formula; space group; theory; result
Ga4Ir3Co; I4/mmm; r2SCAN meta-GGA; "modulus of elasticity in shear 68.5 GPa; modulus of elasticity 186 GPa; Poisson's ratio 0.36; volumetric mass density 14.1 g/cm^3; bulk modulus of elasticity 222 GPa; universal anisotropy 0.75"
Zr5AsP4; Immm; r2SCAN meta-GGA; density of states at the Fermi level 0.45 per eV per atom